| formula | case | functional | Zn-Te Wiberg bond order (bond to the leaving group) | intrinsic atomic orbital charge on the central Zn [e] | intrinsic atomic orbital charge on the leaving Te [e] |
|---|---|---|---|---|---|
| third intermediate in the aqueous oxidation of the Zn-Te bond of Zn(OH)(H2O)2-TeH (a cluster model of ZnTe) by Br2 | 3 further explicit waters, etchant at 1 mol/L, multistep oxidation; at this point: with the bond whole and no new group other than water on the metal after the oxidant has split | ωB97M-V/SMD//B3LYP-D4 | 0.28 | 1.48 | 0.37 |